Calculated properties

Task: estimate the r2SCAN+rVV10 result for the etch step *NH2 + *NH → *N + NH3(g) (NH3 forming from NH2 and a neighbouring NH; once the site has reacted with 3 HBr) on bare β-Si3N4(0001) (1.50 nm² cell) (remark: the surface is metastable, as it has a lower form).
Answer: N-H distance at the transition state (a bond that the reaction forms) 1.72 Å, scissile N–H bond length in the transition structure 1.12 Å, transition-state N-Si bond length, shorter of the two bonds broken 1.77 Å, transition-state N-Si bond length, longer of the two bonds broken 2.90 Å and lower bound on the magnitude of the TS imaginary frequency 833 cm-1